Calculated properties

1. Sc4InN5 (R-3m): vdW-DF-C09 calculated widest band gap in the vicinity of the Fermi level 0.416 eV, calculated ε(lowest unoccupied) − ε(highest occupied) 0.416 eV
2. HfNbCN (P4/mmm): PET-OMat-S (machine-learned potential) minimum optical phonon frequency ω_min at the Γ point (imaginary modes negative) 158.4 cm-1
3. Si2GeSn (P3m1), neutral H interstitial, 32-atom cell: TPSS density of states within about 0.4 eV of the Fermi energy 0.128 states/eV per atom
4. ordered Mg0.5Zn0.5O (Cmmm): PW91 alloy formation enthalpy from the P42/mnm parent compounds ZnO and MgO -5.186 meV per atom